Computed values

- tetragonal Ag3Co4Ti (#139): SOGGA average DOS within approximately ±0.2 eV of the Fermi level 1.181 states/eV per atom, spin polarization ratio near the Fermi energy -66.69 %, largest local magnetic moment (spin contribution) 1.364 μ_B
- monoclinic PtRuTiHfSb2 (#9): r2SCAN minimum optical phonon frequency ω_min at the Γ point (imaginary modes negative) 94.74 1/cm
- RuNO2F6 (Cmmm): HSE06+D3(BJ) magnetization M 0.3 Bohr magnetons per atom
- tetragonal LiPt2Ru (#123), in the unit cell of RuPt2Au: PBEsol average DOS within approximately ±0.2 eV of the Fermi level 0.882 states/eV per atom, Fermi velocity averaged over the Fermi surface 4.067 10⁵ m/s, free-carrier plasma energy averaged over all directions 5.974 eV, Drude ħω_p (ab-plane component) 6.949 eV, intraband plasma energy for polarisation parallel to the c axis 3.236 eV, ρ0λ averaged over transport directions 7.375 10⁻¹⁶ Ω m²
- Zr3Ti3Ge2As (P-62m): PBEsol calculated VBM–CBM gap 0.0 eV
- trigonal HgPbSSe (#156): PBEsol reciprocal of the direction-averaged inverse hole effective mass 0.542 m₀, Hill-averaged shear modulus GH 14.82 GPa, E_Hill 40.40 GPa, single-crystal elastic constant C11 74.72 GPa, single-crystal elastic constant C12 34.23 GPa
- rhombohedral Pt3Te5Se (#146): r2SCAN+SOC (remark: doubtful: it includes the strain energy of another functional's geometry) formation enthalpy -0.4 eV per atom
- LaTaO4 (Cmc21), -3.6% biaxial strain in the (010) plane: r2SCAN+D3(BJ)-ATM calculated direct gap Eg,dir 4.405 eV
- trigonal TiSi2C3 (#156), uniaxial [0001] strain of -2%: PBEsol on HSE06 bands + SOC (remark: doubtful) one-third of the trace of the electron mobility tensor at 300 K 99.82 cm2/V·s, μe along the stress axis at 300 K 32.70 cm2/V·s, μn (⊥ stress, avg., 300 K) 133.4 cm2/V·s
- tetragonal MnCuScGe2 (#119): r2SCAN minimum optical phonon frequency ω_min at the Γ point (imaginary modes negative) 98.75 1/cm
- tetragonal ordered Cs0.5K0.5GaS2 (#97): r2SCAN-L calculated VBM–CBM gap 3.0 eV
- CrMn2Ga (Fm-3m), +2.4% biaxial strain in the (001) plane: PBEsol (remark: doubtful) calculated VBM–CBM gap 0.0 eV
- tialite (aluminum titanate), uniaxial [001] strain of -1%: r2SCAN volume 10 A^3/atom
- tetragonal PtPd2RuGe2 (#115): PBEsol calculated VBM–CBM gap 0.0 eV
- orthorhombic GaMg2Si (#38), uniaxial [100] strain of -1.5%: r2SCAN minimum optical phonon frequency ω_min at the Γ point (imaginary modes negative) 131.6 1/cm
- D022 tantalum trialuminide (#139), sheared by +0.75% between the [100] and [001] axes: EAM (force field) (remark: without LO-TO splitting) ω_max(Γ) 278 1/cm